Computed values

InGaZnO$_{4}$ in a low-density amorphous state at 5.24 g/cm³, O atom (bonded to 3 In; 2.70 Å from the defect) at an O vacancy holding one H (charge +1; as H on metal; the missing O was bonded to 2 In and 1 Ga; nearest metals In at 2.0 Å, Ga at 2.0 Å, In at 2.1 Å, Ga at 3.0 Å and In at 3.5 Å) by HSE06 on r2SCAN geometries (remark: such values missed their lab check; a learned potential made the glass) => nuclear quadrupole coupling constant C_Q of ¹⁷O 6.20 MHz